First-principles data

Q: What does r2SCAN give for alpha-ZrSi (T/K = 300)?
A: The median mean free path of heat-carrying phonons is 120 nm, the median group velocity of heat-carrying phonons is 3.9 km s⁻¹ and the thermal-conductivity-weighted median phonon lifetime is 27 ps.

Task: estimate the r2SCAN+U result for SrCo3(PO4)3 in Imma (at 600 K).
Answer: frequency at which the normalised accumulated lattice thermal conductivity reaches 50% 63 cm^-1 and frequency at which the normalised accumulated lattice thermal conductivity reaches 90% 235 cm^-1